When a (0001) slab of NiLi2O2 in P-3m1 is calculated with r2SCAN+U, the ionization energy is 3.29 eV. When Ca2Si in Fm-3m is calculated with HSEsol, the computed least direct gap is 1.00 eV and the density is 1.99 g/cm³. Measurements on Ca2Si (Pnma) find a band gap of 0.9 eV (298 K, from conductivity slope or optical absorption edge, not stated which) and a density of 2.12 g/cm³ (X-ray density). We ran HSE06 on MoPbO4 in P-1 and found that its computed least direct gap is 2.96 eV. We ran r2SCAN+rVV10 on In2Ge2S3 in Cm and found that its computed least direct gap is 0.92 eV. We ran r²SCAN on Sr2TeO5 in Pna21 and found that its volume is 14.0 Å³ per atom. When ZrCu2GeO6 in P1 is calculated with r²SCAN, the magnetic moment is 0.00 μB per atom. We ran r2SCAN+U on FeCuTmSrO5 in P4mm and found that its bulk modulus is 133 GPa. We ran r²SCAN on a (001) slab of IrFe2MnB2 in I4_1md and found that its surface energy is 2.62 J/m². When Fe2GeO5 in I4_1/amd is calculated with r²SCAN, the density is 4.57 g/cm³, the energy above competing phases is 110 meV/atom and the cohesive energy is 5.05 eV/atom. When CoF3 in C2/c is calculated with r2SCAN+U, the density is 4.01 g/cm³ and the energy above competing phases is -130 meV/atom. Experimentally, CoF3 (phase not stated) has a density of 3.88 g/cm³ (hexagonal crystals). We ran r²SCAN on Mn3CuLiSe4 in P-42m and found that its volume is 22.2 Å³ per atom. When Sn8Ir6Fe4Ta7Ti in P-4m2 is calculated with r²SCAN, the density is 12.77 g/cm³, the energy above competing phases is 48 meV/atom, the cohesive energy is 6.11 eV/atom and the states at Fermi level is 0.11 per eV per atom. We ran r²SCAN on Ga2O in P4/nmm and found that its formation energy is -1.02 eV per atom. In experiments on Ga2O (phase not stated), the formation enthalpy is -82 kcal/mol (298 K). When AlFe2C in P6_3/mmc is calculated with r²SCAN, the shear modulus is 112 GPa and the Young's modulus is 279 GPa. We ran HSE06 on ZnBaO2 in P3_121 and found that its computed least direct gap is 3.96 eV. When SrO2 in Pa-3 is calculated with HSE06, the computed least direct gap is 5.18 eV and the computed band gap with spin-orbit coupling is 5.14 eV.